Simulation summary

Task: estimate the HSE06 result for N on O's site next to a vacancy of O in HfO2 in Pca21 (in its lowest form at each charge) (remark: the supercell may bias an open shell's anisotropy; a charge isn't stable at this strain; not checked against measurements).
Answer: change in defect formation energy at +2% biaxial strain in the (001) plane for charge state 0 64 meV

Task: estimate the HSE06 result for Zn on Al's site next to interstitial H in wurtzite AlN in P63mc (in its lowest form at each charge) (remark: a charge isn't stable at this strain; not checked against measurements).
Answer: formation enthalpy change of the defect in charge state +1 with +2% equibiaxial strain in the (001) plane, Fermi energy at the valence-band edge -61 meV

Q: What does HSE06 give for hafnium substituting for zinc (Hf$_{\mathrm{Zn}}$) in zincite (ZnO) (energetically preferred configuration in each charge state) (remark: it may have changed its form; not checked against measurements)?
A: The formation enthalpy change of the defect in charge state +2 with +2% equibiaxial strain in the (001) plane, Fermi energy at the valence-band edge is -506 meV.

Task: estimate the HSE06 result for a pair made of a vacant silicon site and fluorine substituting for oxygen (Vac$_{\mathrm{Si}}$–F$_{\mathrm{O}}$) in alpha-quartz SiO$_{2}$ (energetically preferred configuration in each charge state) (remark: it may have changed its form; not checked against measurements).
Answer: formation enthalpy change of the defect in charge state +1 with +2% equibiaxial strain in the (001) plane, Fermi energy at the valence-band edge 137 meV

Q: What does HSE06 give for Al on Hf's site next to N on O's site in HfZrO4 in Pc (an ordered alloy, in its lowest form at each charge) (remark: the pair may not be bound; it may have changed its form; not checked against measurements)?
A: The formation enthalpy change of the defect in charge state -2 with +2% equibiaxial strain in the (001) plane, Fermi energy at the valence-band edge is -22 meV.

Q: What does HSE06 give for F on O's site next to interstitial H in θ-Al2O3 in C2/m (in its lowest form at each charge) (remark: it may have changed its form; a charge isn't stable at this strain; not checked against measurements)?
A: The formation enthalpy change of the defect in charge state -2 with +2% equibiaxial strain in the (001) plane, Fermi energy at the valence-band edge is -414 meV.

Task: estimate the HSE06 result for a pair made of a vacant oxygen site and lithium substituting for zinc (Vac$_{\mathrm{O}}$–Li$_{\mathrm{Zn}}$) in InGaZnO$_{4}$ in P2/m, monoclinic (chemically ordered cations, lowest-energy relaxed structure in each charge state) (remark: a charge isn't stable at this strain; not checked against measurements).
Answer: formation enthalpy change of the defect in charge state -1 with +2% equibiaxial strain in the (001) plane, Fermi energy at the valence-band edge -54 meV

Task: estimate the HSE06 result for Be on C's site in 4H-SiC in P63mc (in its lowest form at each charge) (remark: it may have changed its form; not checked against measurements).
Answer: formation enthalpy change of the defect in charge state -1 with +2% equibiaxial strain in the (001) plane, Fermi energy at the valence-band edge -649 meV

Q: What does HSE06 give for a pair made of carbon substituting for oxygen and carbon substituting for oxygen (C$_{\mathrm{O}}$–C$_{\mathrm{O}}$) in beta-Ga$_{2}$O$_{3}$ in C2/m, monoclinic (energetically preferred configuration in each charge state) (remark: the supercell may bias an open shell's anisotropy; a charge isn't stable at this strain; not checked against measurements)?
A: The formation enthalpy change of the defect in charge state +1 with +2% equibiaxial strain in the (001) plane, Fermi energy at the valence-band edge is -22 meV.

Q: What does HSE06 give for Li on Zr's site in monoclinic ZrO2 in P21/c (in its lowest form at each charge) (remark: a charge isn't stable at this strain; not checked against measurements)?
A: The formation enthalpy change of the defect in charge state -1 with +2% equibiaxial strain in the (001) plane, Fermi energy at the valence-band edge is -103 meV.

Q: What does HSE06 give for B on Ga's site next to F on N's site in wurtzite GaN in P63mc (in its lowest form at each charge) (remark: a charge isn't stable at this strain; not checked against measurements)?
A: The change in defect formation energy at +2% biaxial strain in the (001) plane for charge state 0 is 817 meV.